Simulation summary

Formula, Case, Theory, Remark, Energy relative to the same capacitor with a film that started polar [meV per formula unit]
shorted capacitor of tetragonal (P42/nmc) ZrO2 (100) between O-ended RuO2(100) electrodes, "8 cation planes thick, clamped to the polar phase's lattice, pseudocubic indices, fourfold axis in the plane along the polar phase's long axis, rutile RuO2 strained to fit the film, single domain", LDA on r2SCAN+rVV10 geometries, not checked against measurements; an electrode reconstructed; an interface reacted; an electrode reconstructed in the reference capacitor; the film didn't stay polar in the reference capacitor, -11